According to DFT-r2SCAN, the (O_As–Vac_Al) defect complex in AlAs (charge 0, C3v symmetry, local vibrational mode: the 5th highest of 5, 2-fold degenerate, in a phonon gap) (remark: its lab check passed, but had no case like this; the ground state's spin is unsure) has a wave number within the harmonic approximation of 243 cm-1 and a harmonic LVM frequency with the defect's ¹⁶O replaced by ¹⁸O of 242 cm-1.
According to LAK on r2SCAN geometries, MgZnO2 (Pmc21) with Cl on 3.12% of the O sites (1.3×10²¹ cm⁻³) (ordered alloy, periodic array of neutral dopants, site beside 2 Mg and 2 Zn, at the undoped r2SCAN lattice, site symmetry m, no spin-orbit coupling) (remark: not checked against measurements; another form is close in energy, and other methods may prefer it) has a dopant scattering strength for electrons 1.26 eV from the band edge at scattering vector 0.74 Å⁻¹, as rms matrix element times cell volume of 17 eV Å³.
At the r2SCAN+rVV10 level, a 5-atom Pd cluster on bare NiAl(110) (lowest form found, unreacted with the surface) (remark: this method missed its lab check) shows a per-atom dissociation energy of the supported cluster into isolated adatoms of 0.18 eV, an average binding energy per atom of the supported cluster, free-atom reference (positive = bound) of 4.40 eV and a binding energy relative to separate adsorbed clusters of 3 and 2 atoms (positive if bound) of 0.54 eV.
At the PBEsol on rescaled r2SCAN geometries level, one fluorine atom introduced into the amorphous Ti35Al15N50 structure (mean over cells, most stable site half filled in equilibrium with ideal F2 gas) (remark: not checked against measurements; a cell of the glass isn't fully settled; a most stable site has a host atom moved to another place, and a lower one may have been missed; a learned potential made the glass) shows a log₁₀(P_gas/1 bar) at T = 25 °C of -153.8, a log₁₀(P_gas/1 bar) at T = 100 °C of -121.1 and a log₁₀(P_gas/1 bar) at T = 400 °C of -63.3.